First-principles data

compound & case & method & shortest Pb-S distance [Å] \\
\hline
Pb adatom on free-standing 1L 1H-MoS2 with a V_Mo + 3V_S defect complex of adjacent sites, cut from the upper face & landing site when arriving from above & r2SCAN+rVV10 & 2.95 \\